Ti2Er2O7 pyrochlore | r²SCAN+rVV10 | volume per atom 11.4 Å³ per atom